First-principles data

r2SCAN run on rhombohedral Hf2Ni3Zn2 (space group R-3m) finished: average interband ε₂ between 800 and 2500 nm = 36
r2SCAN+U shifted to the HSE06 gap run on monoclinic Cu2FeF6 (space group P21/c) finished: lowest photon energy with direct absorption coefficient α_dir ≥ 10 μm⁻¹ = 1.50 eV, ideal PCE at 0.5 μm absorber thickness (direct transitions only) = 27.6 %